Calculated properties

crystal, space group, case, theory, lattice constant a [Å], lattice constant b [Å], lattice constant c [Å], mean distance from the doped site to its 4 nearest neighbours [Å], change in volume per atom [%]
TaVO5, Pnma, "Pb substituting for V, 1 in 4", DFT-HSE06, 12.02, 5.567, 7.009, 2.004, 2.444